Simulation summary

Calculations on SrBa₂SiCl₂ (Immm) with DFT (LDA) yield a formation energy per atom of -1.57 eV atom⁻¹.
With PET-OMat-S (machine-learned potential), we obtain for Mg₆AlSn intermetallic (P4/mmm) a formation energy per atom of -0.04 eV atom⁻¹.
Calculations on CaAg₂Ga₃ intermetallic (P6/mmm) with DFT-HSE06 (remark: doubtful: it includes the strain energy of another functional's geometry) yield a formation energy per atom of -0.27 eV atom⁻¹.
With PET-OMat-S (machine-learned potential), we obtain for ScNi₂Si (scandium nickel silicide) (P6₃/mmc) a formation energy per atom of -0.73 eV atom⁻¹.
With PET-OMat-S+D3(BJ) (machine-learned potential), we obtain for ordered CaMg₂S₀.₅Se₂.₅ (P1̄) a formation energy per atom of -1.58 eV atom⁻¹.
Calculations on MgLa₂O₄ (magnesium lanthanum oxide) (Cmce) with optB88-vdW (remark: doubtful: it includes the strain energy of another functional's geometry) yield a formation energy per atom of -3.54 eV atom⁻¹.
Calculations on HgLiFrTeSe (C222₁) with mBEEF yield a formation energy per atom of -0.94 eV atom⁻¹.
With TM, we obtain for BaMg₃O₄ (barium magnesium oxide) (Cmmm) a formation energy per atom of -2.40 eV atom⁻¹.